DFT results

Within r²SCAN, Mn3Ni4Ge4 (Immm) is found to have a magnetization M of 1.05 μB per atom.

Co2 Fe1 Rh9 (P4/mmm) was studied in r²SCAN, where its magnetization M equals 1.00 μB per atom.

Within r²SCAN+rVV10, K4 La3 Te8 U1 (R-3m) is found to have a magnetization M of 0.19 μB per atom.

Cr1 Se6 Ta3 (P6322) was studied in r²SCAN, where its magnetization M equals 0.31 μB per atom.

Ba2 O6 Pd1 Pu1 (R-3) was studied in r²SCAN+U, where its magnetization M equals 0.40 μB per atom.

Within r²SCAN+U+rVV10, Br4 Co1 Li1 Na1 (I-4) is found to have a magnetization M of 0.43 μB per atom.

Within r²SCAN, Hf1 Sc7 Zr4 (P2/m) is found to have a magnetization M of 0.00 μB per atom.

Cr2 Na3 Pa1 S6 (C2/m) was studied in r²SCAN, where its magnetization M equals 0.67 μB per atom.

Within r²SCAN, F6 Li1 Nb1 Rb1 (P-31c) is found to have a magnetization M of 0.11 μB per atom.

NiPt6Au (P4/mmm) was studied in r²SCAN, where its magnetization M equals 0.00 μB per atom.

RbCeZnS3 (Cmcm) was studied in r²SCAN+rVV10, where its magnetization M equals 0.00 μB per atom.

Within r²SCAN, Ir2 Mn1 Y2 (Immm) is found to have a magnetization M of 0.00 μB per atom.

Co1 Si1 Ta4 (I422) was studied in r²SCAN, where its magnetization M equals 0.00 μB per atom.

AgVAsO6 (C2/c) was studied in r²SCAN, where its magnetization M equals 0.00 μB per atom.

Sc3PTe (P21/m) was studied in r²SCAN, where its magnetization M equals 0.00 μB per atom.

Within r²SCAN, Ni2GaSe3 (Cc) is found to have a magnetization M of 0.00 μB per atom.

Within r²SCAN, Am3NbO6 (P21/c) is found to have a magnetization M of 0.00 μB per atom.

Se6 Tl2 U2 Zr1 (C2/m) was studied in r²SCAN+rVV10, where its magnetization M equals 0.55 μB per atom.

Co12 P7 V2 (P-6) was studied in r²SCAN, where its magnetization M equals 0.62 μB per atom.

Within r²SCAN+U, KTi8O16 (P-1) is found to have a magnetization M of 0.04 μB per atom.

Within r²SCAN, Mn3 Rh4 Ti1 (P4/mmm) is found to have a magnetization M of 0.00 μB per atom.

Co1 Mn14 Ru1 (Cmmm) was studied in r²SCAN, where its magnetization M equals 0.55 μB per atom.

O8 P2 Sn1 Tc1 (C2/m) was studied in r²SCAN, where its magnetization M equals 0.00 μB per atom.

Within r²SCAN+rVV10, NaPuSnBr6 (P-31c) is found to have a magnetization M of 0.56 μB per atom.

Within r²SCAN, EuPd2In7 (I4/mmm) is found to have a magnetization M of 0.00 μB per atom.

Fe6 Ge1 Si1 (P4/mmm) was studied in r²SCAN, where its magnetization M equals 1.78 μB per atom.

Within r²SCAN, Ni16 Sc6 Si7 (Fm-3m) is found to have a magnetization M of 0.03 μB per atom.

Within r²SCAN, Fe1 Ir9 Mn2 (P4/mmm) is found to have a magnetization M of 0.00 μB per atom.

Within r²SCAN, Ga1 Nb2 Ni3 (P63/mmc) is found to have a magnetization M of 0.43 μB per atom.

Within r²SCAN+rVV10, Cl3 Pa1 (Cmcm) is found to have a magnetization M of 0.00 μB per atom.

Cl6 I2 Rb3 U1 (C2/m) was studied in r²SCAN+U, where its magnetization M equals 0.08 μB per atom.

Within r²SCAN, Fe4 V3 Zn1 (R-3m) is found to have a magnetization M of 0.59 μB per atom.